Simulation summary

- Co7Ag (space group P-6m2, hexagonal): EAM (force field) frequency of the lowest Γ-point optical mode (negative values denote imaginary frequencies) 97.91 1/cm
- Mg2AuAlTe4 (space group I-42m, tetragonal): vdW-DF-cx frequency of the lowest Γ-point optical mode (negative values denote imaginary frequencies) 20.03 1/cm
- WMo10 (space group C2/m, monoclinic): PBEsol frequency of the lowest Γ-point optical mode (negative values denote imaginary frequencies) 89.45 1/cm
- Ta3W3Ti2 (space group Immm, orthorhombic): PBEsol frequency of the lowest Γ-point optical mode (negative values denote imaginary frequencies) 72.89 1/cm